| crystal | space group | functional | remark | result |
|---|---|---|---|---|
| Hf2VIn | P4/mmm, #123 | r²SCAN | - | elastic tensor component C11 159 GPa; elastic tensor component C12 99.8 GPa; elastic tensor component C13 96.9 GPa; elastic tensor component C33 145 GPa; elastic tensor component C44 78.7 GPa; elastic tensor component C66 79.3 GPa |
| Cu2CoMn3(PO4)6 | P1, #1 | r2SCAN+U | - | elastic tensor component C45 1.4 GPa; elastic tensor component C46 3.5 GPa; elastic tensor component C56 6.9 GPa |
| Sr3Mg2Cu4 | C2/m, #12 | r²SCAN | - | elastic tensor component C46 -0.3 GPa |
| Mg3PtAu | Fmmm, #69 | r²SCAN | elastically unstable | elastic tensor component C11 175 GPa; elastic tensor component C12 56.6 GPa; elastic tensor component C13 64.1 GPa; elastic tensor component C22 120 GPa; elastic tensor component C23 48.8 GPa; elastic tensor component C33 134 GPa |